* Mg(0001) (P6_3/mmc) grown on ZnGeP2(100) (I-42d), coincidence cell 3: r2SCAN+rVV10 shortest film–substrate distance 2.44 Å, interface dipole Δ -0.930 eV